Simulation summary

compound & symmetry & system & method & remark & result & experiment \\
\hline
RuGa2 & Fddd & +2.25% biaxial strain in the (001) plane & hybrid DFT (HSE06) & - & calculated Eg 0.7 eV & unstrained RuGa2 (Fddd): band gap 0.42 eV (thermal gap) \\
PdCd2 & I4/mcm & on the lattice of PdIn2 & WC & - & calculated Eg 0.0 eV & - \\
CsKAgF5 & Pmmm & - & r2SCAN+D3(BJ) & doubtful: it includes the strain energy of another functional's geometry & mixing energy relative to Cs2AgF5 and K2AgF5 in the P4/mmm structure 1.141 meV atom⁻¹ & - \\
Y2Mn2CoRuGe4 & C222 & - & MACE-MPA-0 (machine-learned potential) & - & wavenumber of the lowest-lying optical phonon at the Brillouin zone centre (negative if imaginary) 64.66 cm⁻¹ & - \\